{"compound": "a free-standing (100) film of 6 cation layers cut from polar orthorhombic (Pca21) HfO2", "system": "polar axis c, 1×2 cell, bare, doped with 2 Y for Hf and 1 O vacancy per 51 Å² cell, dopants in the outermost cation layer", "method": "r2SCAN+rVV10", "remark": "not checked against measurements; the doped film is only metastable", "mean effective coordination number of Y": 4.85, "mean bond length of Y [Å]": 2.233, "mean Bader charge of Y [e]": 2.23, "shortest distance from Y to Y [Å]": 4.32, "shortest distance from Y to O vacancy [Å]": 2.56, "mean change in the bond vectors far from the dopants [Å]": 0.03}